First-principles data

In<sub>4</sub>Ag<sub>2</sub>LiNaS<sub>8</sub> (C2) by DFT (PBE) (remark: doubtful: it includes the strain energy of another functional's geometry) -> ΔE<sub>mix</sub> vs. I-4 LiAgIn<sub>2</sub>S<sub>4</sub> and I-4 NaAgIn<sub>2</sub>S<sub>4</sub> 5.018 meV/atom